First-principles data

r²SCAN predicts that the (101) surface of V5W4Ru (P4/mmm) (8.9 Å film) has an average nearest-neighbor distance of 2.550 Å, a film thickness t from the outermost nuclear positions of 7.983 Å and a shortest nearest-neighbor distance of 2.395 Å. r²SCAN gives the (11-20) surface of Zr4SiC2P (P-6m2) (8.4 Å film) an average nearest-neighbor distance of 2.289 Å, a film thickness t from the outermost nuclear positions of 7.482 Å and a shortest nearest-neighbor distance of 2.141 Å. r²SCAN predicts that a (100)-oriented surface of Zr2PtSi2 (P4/mbm, no. 127) (6.3 Å thick film) has an average nearest-neighbor distance of 2.563 Å, a film thickness t from the outermost nuclear positions of 5.255 Å and a shortest nearest-neighbor distance of 2.408 Å. r²SCAN predicts that a (11-20)-oriented surface of ScHf3C2S2 (P3m1, no. 156) (6.7 Å thick film) has an average nearest-neighbor distance of 2.275 Å, a film thickness t from the outermost nuclear positions of 5.593 Å and a shortest nearest-neighbor distance of 2.143 Å. GGA-PBEsol gives a (110)-oriented surface of WCr3 (Fm-3m, no. 225) (10.3 Å thick film) an average nearest-neighbor distance of 2.443 Å, a film thickness t from the outermost nuclear positions of 8.275 Å and a shortest nearest-neighbor distance of 2.402 Å. r²SCAN predicts that the (100) surface of Hf4AlP (I422) (13.1 Å film) has an average nearest-neighbor distance of 2.690 Å, a film thickness t from the outermost nuclear positions of 11.53 Å and a shortest nearest-neighbor distance of 2.591 Å. GGA-PBEsol gives a (100)-oriented surface of RhCo8 (I4/mmm, no. 139) (11.2 Å thick film) an average nearest-neighbor distance of 2.395 Å, a film thickness t from the outermost nuclear positions of 9.718 Å and a shortest nearest-neighbor distance of 2.312 Å. r²SCAN predicts that a (010)-oriented surface of Sc6NiGa5 (Cmmm, no. 65) (13.9 Å thick film) has an average nearest-neighbor distance of 2.758 Å, a film thickness t from the outermost nuclear positions of 11.98 Å and a shortest nearest-neighbor distance of 2.473 Å.